Crystal & Case & Theory & Remark & Result \\
\hline
Si(100)-(2×1), with one H on each dimer atom, after adsorbing 0.8 HCl per nm² & reaction HCl(g) → HCl(surface, split or whole), 1.18 nm² cell & r2SCAN+rVV10 & this method missed its lab check on metals; a rebuilt layer, which a real surface needn't reach & avg. reaction energy, zero to current coverage -1.05 eV \\
initially clean Cu(100) after adsorption of 3.9 I atoms per nm² & reaction 1/2 I2(g) → I(surface), lateral cell area of 1.01 nm² & rev-vdW-DF2//r2SCAN+rVV10 & r2SCAN+rVV10 missed its lab check & avg. reaction energy, zero to current coverage -1.95 eV; avg. reaction energy, initial coverage 1.0 nm⁻², final coverage as stated -1.97 eV \\
HCl/TiO$_2$(110) (rutile, 5.2 molecules nm⁻² adsorbed on the clean surface) & reaction HCl(g) → HCl(surface, split or whole), lateral cell area of 1.15 nm² & r2SCAN+rVV10 & not checked against measurements; a rebuilt layer, which a real surface needn't reach; sensitive to the slab's thickness & avg. reaction energy, zero to current coverage -1.21 eV; avg. reaction energy, initial coverage 3.5 nm⁻², final coverage as stated -0.95 eV \\
α-quartz SiO$_2$(0001) after exchange of 3.5 O/nm² for F at a F:O ratio of 2:1, starting from the bare siloxane termination & reaction O(surface) + 2 HF(g) → 2 F(surface) + H2O(g), lateral cell area of 1.44 nm² & rev-vdW-DF2//r2SCAN+rVV10 & not checked against measurements; a rebuilt layer, which a real surface needn't reach & avg. reaction energy, zero to current coverage -1.56 eV; avg. reaction energy, initial coverage 2.8 nm⁻², final coverage as stated -2.75 eV \\
initially clean Al(111) after adsorption of 14.5 Br atoms per nm² & reaction 1/2 Br2(g) → Br(surface), lateral cell area of 0.83 nm² & RPBE//r2SCAN+rVV10 & r2SCAN+rVV10 missed its lab check; a rebuilt layer, which a real surface needn't reach & avg. reaction energy, zero to current coverage -1.29 eV; avg. reaction energy, initial coverage 10.9 nm⁻², final coverage as stated -0.99 eV \\
initially clean Ir(111) after adsorption of 1.3 S atoms per nm² & reaction 1/2 S2(g) → S(surface), lateral cell area of 0.76 nm² & RPBE//r2SCAN+rVV10 & r2SCAN+rVV10 missed its lab check & avg. reaction energy, zero to current coverage -2.58 eV \\
initially clean Ru(0001) after adsorption of 15.9 H atoms per nm² & reaction 1/2 H2(g) → H(surface), lateral cell area of 0.76 nm² & RPBE//r2SCAN+rVV10 & r2SCAN+rVV10 missed its lab check & avg. reaction energy, zero to current coverage -0.40 eV; avg. reaction energy, initial coverage 11.9 nm⁻², final coverage as stated -0.35 eV \\
initially bare Si0.5Ge0.5(100), with buckled dimers (p(2×2)), after adsorbing 6.5 F per nm² & reaction F(g) → F(surface), 1.23 nm² cell & RPBE//r2SCAN+rVV10 & r2SCAN+rVV10 missed its lab check on metals; a rebuilt layer, which a real surface needn't reach; one random arrangement of the alloy & avg. reaction energy, zero to current coverage -5.01 eV \\
initially pristine α-Al$_2$O$_3$(0001) with HCl adsorbed at 15.3 nm⁻² & reaction HCl(g) → HCl(surface, split or whole), lateral cell area of 1.37 nm² & rev-vdW-DF2//r2SCAN+rVV10 & not checked against measurements; a rebuilt layer, which a real surface needn't reach & avg. reaction energy, zero to current coverage -0.64 eV; avg. reaction energy, initial coverage 10.2 nm⁻², final coverage as stated 0.40 eV \\
GaN(10-10) (initially clean) + 2.0 HCl(ads) per nm² & reaction HCl(g) → HCl(surface, split or whole), lateral cell area of 0.99 nm² & RPA@PBEsol//r2SCAN+rVV10 & not checked against measurements & avg. reaction energy, zero to current coverage -3.15 eV \\
initially bare TiN(100), after adsorbing 1.4 Cl per nm² & reaction Cl(g) → Cl(surface), 0.71 nm² cell & RPBE//r2SCAN+rVV10 & not checked against measurements & avg. reaction energy, zero to current coverage -3.56 eV \\
diamond (100) surface, initially bare with (2×1) symmetric dimers, with 15.8 × 10¹⁴ F atoms/cm² adsorbed & reaction 1/2 F2(g) → F(surface), lateral cell area of 1.01 nm² & RPBE//r2SCAN+rVV10 & r2SCAN+rVV10 missed its lab check on metals; r2SCAN+rVV10's magnetism here may be an artefact & avg. reaction energy, zero to current coverage -3.24 eV; avg. reaction energy, initial coverage 11.9 nm⁻², final coverage as stated -2.97 eV \\
initially bare AlN(10-10), after replacing 4.3 N per nm² by 3 F each & reaction N(surface) + 3 HF(g) → 3 F(surface) + NH3(g), 0.93 nm² cell & r2SCAN+rVV10 & not checked against measurements; a rebuilt layer, which a real surface needn't reach & avg. reaction energy, zero to current coverage -5.72 eV; avg. reaction energy, initial coverage 3.2 nm⁻², final coverage as stated -4.28 eV \\
initially clean Pd(110) after adsorption of 18.7 Cl atoms per nm² & reaction HCl(g) → Cl(surface) + 1/2 H2(g), lateral cell area of 0.86 nm² & rev-vdW-DF2//r2SCAN+rVV10 & r2SCAN+rVV10 missed its lab check; a rebuilt layer, which a real surface needn't reach; its electronic state is in doubt; r2SCAN+rVV10's magnetism here may be an artefact & avg. reaction energy, zero to current coverage -0.31 eV \\
initially clean Ni(111) after adsorption of 19.2 H atoms per nm² & reaction H(g) → H(surface), lateral cell area of 0.62 nm² & r2SCAN+rVV10 & this method missed its lab check & avg. reaction energy, zero to current coverage -2.90 eV \\
initially clean Pt(111) after adsorption of 5.0 I atoms per nm² & reaction 1/2 I2(g) → I(surface), lateral cell area of 0.80 nm² & RPBE//r2SCAN+rVV10 & r2SCAN+rVV10 missed its lab check; r2SCAN+rVV10's magnetism here may be an artefact & avg. reaction energy, zero to current coverage -0.94 eV; avg. reaction energy, initial coverage 3.7 nm⁻², final coverage as stated -0.63 eV \\
RuAl (110) surface, bare before adsorption, with 12.0 × 10¹⁴ Cl atoms/cm² adsorbed & reaction HCl(g) → Cl(surface) + 1/2 H2(g), lateral cell area of 1.00 nm² & r2SCAN+rVV10 & this method missed its lab check; a rebuilt layer, which a real surface needn't reach; r2SCAN+rVV10's magnetism here may be an artefact & avg. reaction energy, zero to current coverage -1.18 eV \\
Br-substituted m-ZrO$_2$(-111), initially bare, with 6.8 O per nm² removed and 2 Br added for each & reaction O(surface) + Br2(g) → 2 Br(surface) + 1/2 O2(g), lateral cell area of 1.33 nm² & RPBE//r2SCAN+rVV10 & not checked against measurements; a rebuilt layer, which a real surface needn't reach & avg. reaction energy, zero to current coverage 1.30 eV \\
monolayer MoS2, after adsorbing 8.6 Cl per nm² & reaction 1/2 Cl2(g) → Cl(surface), 1.40 nm² cell & HSE06//r2SCAN+rVV10 & not checked against measurements; a rebuilt layer, which a real surface needn't reach & avg. reaction energy, zero to current coverage 0.37 eV; avg. reaction energy, initial coverage 2.9 nm⁻², final coverage as stated 0.15 eV \\
initially bare monoclinic HfO2(-111), after replacing 0.8 O per nm² by 2 F each & reaction O(surface) + F2(g) → 2 F(surface) + 1/2 O2(g), 1.31 nm² cell & rev-vdW-DF2//r2SCAN+rVV10 & not checked against measurements & avg. reaction energy, zero to current coverage -5.37 eV \\
NiAl (110) surface, bare before adsorption, with 1.1 × 10¹⁴ F atoms/cm² adsorbed & reaction HF(g) → F(surface) + 1/2 H2(g), lateral cell area of 0.92 nm² & RPBE//r2SCAN+rVV10 & r2SCAN+rVV10 missed its lab check & avg. reaction energy, zero to current coverage -0.72 eV \\
rearranged form of hydroxylated hexagonal La2O3(0001), with OH, after replacing 10.0 OH per nm² by Cl & reaction OH(surface) + 1/2 Cl2(g) → Cl(surface) + 1/2 O2(g) + 1/2 H2(g), 1.20 nm² cell & RPBE//r2SCAN+rVV10 & not checked against measurements; a rebuilt layer, which a real surface needn't reach & avg. reaction energy, zero to current coverage 0.66 eV \\
hydroxylated bixbyite Y2O3(111), with 3.1 bridging OH per nm², after replacing 0.5 OH per nm² by Cl & reaction OH(surface) + HCl(g) → Cl(surface) + H2O(g), 1.94 nm² cell & r2SCAN+rVV10 & not checked against measurements & avg. reaction energy, zero to current coverage -1.10 eV \\
rearranged form of amorphous InGaZnO4 with OH, after replacing 6.9 OH per nm² by Cl & reaction OH(surface) + HCl(g) → Cl(surface) + H2O(g), 1.16 nm² cell & RPBE//r2SCAN+rVV10 & not checked against measurements; a rebuilt layer, which a real surface needn't reach; one patch of a glass that a learned potential made & avg. reaction energy, zero to current coverage -0.29 eV; avg. reaction energy, initial coverage 5.2 nm⁻², final coverage as stated 0.21 eV \\